Q: What does GGA-PBEsol give for the point defect V$_\text{C}^{×}$ (next to 5 Ta and 1 Zr) in ZrTa$_3$C$_4$ [I4/mmm, tetragonal] (40 atoms per supercell, pure elements as reference)?
A: The ΔE$_f$ is 0.50 eV.

Task: estimate the r2SCAN meta-GGA result for the point defect V$_\text{As}^{×}$ (site 2 of 3) in Ga$_4$AlN$_2$As$_3$ [R3m, rhombohedral] (30 atoms per supercell, pure elements as reference).
Answer: ΔE$_f$ 2.11 eV

Task: estimate the PET-MAD-S 1.6 (machine-learned potential) result for a neutral Ir interstitial in IrGe4 [C2/c] (30-atom cell, Ir-rich).
Answer: ΔE$_f$ 0.79 eV

Q: What does PET-MAD-S 1.6 (machine-learned potential) give for the point defect V$_\text{Pt}^{×}$ (13-fold site) in SrPt$_4$B [P6/mmm, hexagonal] (36 atoms per supercell, pure elements as reference)?
A: The ΔE$_f$ is 1.72 eV.

Q: What does BEEF-vdW give for the point defect V$_\text{As}^{×}$ in Pd$_8$As$_2$P [P$\bar{1}$, triclinic] (33 atoms per supercell, pure elements as reference) (remark: doubtful: it includes the strain energy of another functional's geometry)?
A: The ΔE$_f$ is 1.20 eV.

Q: What does GGA-PBEsol give for the point defect Sb$_\text{Ga}^{×}$ (site 1 of 3) in In$_3$Ga$_3$As$_4$Sb$_2$ [Pmm2, orthorhombic] (24 atoms per supercell, pure elements as reference)?
A: The ΔE$_f$ is 1.74 eV.

Q: What does r2SCAN meta-GGA give for the point defect V$_\text{Hf}^{×}$ (site 2 of 2) in Hf$_3$GeO$_8$ [P2/m, monoclinic] (24 atoms per supercell, pure elements as reference)?
A: The ΔE$_f$ is 17.81 eV.

Task: estimate the GGA-PBEsol result for a neutral Ga vacancy in GaAl5N6 [Amm2] (48-atom cell, from the pure elements).
Answer: ΔE$_f$ 5.78 eV

Q: What does vdW-DF3-opt2 give for the point defect Ga$_\text{Y}^{×}$ in Y$_2$Ga$_3$Al$_3$ [Pmmm, orthorhombic] (32 atoms per supercell, pure elements as reference) (remark: doubtful: it includes the strain energy of another functional's geometry)?
A: The ΔE$_f$ is 2.87 eV.

Task: estimate the SevenNet-0 (machine-learned potential) result for a neutral Sn-on-Cu antisite in AuCuIn2Sn4 [P3m1] (32-atom cell, from the pure elements).
Answer: ΔE$_f$ 0.36 eV

Task: estimate the HSE06 hybrid DFT result for the point defect Li$_\text{i}^{×}$ in Ga$_2$AlB$_5$N$_8$ [Pm, monoclinic] (32 atoms per supercell, pure elements as reference) (remark: doubtful: it includes the strain energy of another functional's geometry).
Answer: ΔE$_f$ 3.29 eV

Q: What does r2SCAN+SOC give for the point defect V$_\text{Pt}^{×}$ (next to 2 Pt, 8 Si and 4 W) in TiWPt$_2$Si$_4$ [P4/mmm, tetragonal] (32 atoms per supercell, pure elements as reference)?
A: The ΔE$_f$ is 1.62 eV.

Q: What does r2SCAN+rVV10 give for the point defect V$_\text{Sr}^{×}$ (site 2 of 2) in Sr$_4$FeSbO$_8$ [Cmmm, orthorhombic] (28 atoms per supercell, pure elements as reference) (remark: not the ground state)?
A: The ΔE$_f$ is 6.99 eV.

Q: What does optPBE-vdW give for the point defect V$_\text{Si}^{×}$ (next to 2 Si and 8 W) in W$_9$NiSi$_6$ [C2, monoclinic] (32 atoms per supercell, pure elements as reference) (remark: doubtful: it includes the strain energy of another functional's geometry)?
A: The ΔE$_f$ is 0.85 eV.

Task: estimate the r2SCAN meta-GGA result for a neutral Zr vacancy (site 3 of 3) in HfZr2N3 [P-6m2] (48-atom cell, from the pure elements) (remark: doubtful).
Answer: ΔE$_f$ 4.05 eV

Task: estimate the DFT-LDA result for a neutral Ni vacancy in ScNiAlO4 [Imma] (28-atom cell, from the pure elements) (remark: not the ground state; doubtful: it includes the strain energy of another functional's geometry).
Answer: ΔE$_f$ 1.33 eV

Q: What does r2SCAN+rVV10 give for the point defect F$_\text{i}^{×}$ in CsHPtF$_6$ [C2, monoclinic] (36 atoms per supercell, pure elements as reference) (remark: doubtful: it includes the strain energy of another functional's geometry)?
A: The ΔE$_f$ is -1.06 eV.

Q: What does SOGGA11 give for the point defect B$_\text{i}^{×}$ in V$_5$B$_2$Ge [I4/mcm, tetragonal] (32 atoms per supercell, pure elements as reference) (remark: doubtful: it includes the strain energy of another functional's geometry)?
A: The ΔE$_f$ is 1.84 eV.

Q: What does GGA-PBEsol give for the point defect V$_\text{Sb}^{×}$ in NiSbO$_2$ [C222$_1$, orthorhombic] (32 atoms per supercell, pure elements as reference)?
A: The ΔE$_f$ is 1.11 eV.

Task: estimate the r2SCAN meta-GGA result for the point defect Cs$_\text{i}^{×}$ in CsTiO$_6$I [P312, trigonal] (27 atoms per supercell, pure elements as reference).
Answer: ΔE$_f$ -1.27 eV

Task: estimate the r2SCAN meta-GGA result for a neutral Mg vacancy in K2Mg2Si2O7 [P-31m] (39-atom cell, from the pure elements).
Answer: ΔE$_f$ 9.96 eV

Q: What does GGA-PBEsol give for the point defect Se$_\text{S}^{×}$ in Zn$_4$S$_2$SeTe [Pmm2, orthorhombic] (32 atoms per supercell, pure elements as reference)?
A: The ΔE$_f$ is 0.22 eV.

Task: estimate the r2SCAN+rVV10 result for a neutral Ni vacancy (11-fold site) in Ta2Ni5 [C2/c] (28-atom cell, Ni-rich).
Answer: ΔE$_f$ 1.82 eV

Task: estimate the r2SCAN+rVV10 result for the point defect V$_\text{S}^{×}$ (site 2 of 4) in K$_2$B$_2$S$_7$ [P$\bar{1}$, triclinic] (44 atoms per supercell, pure elements as reference).
Answer: ΔE$_f$ 1.14 eV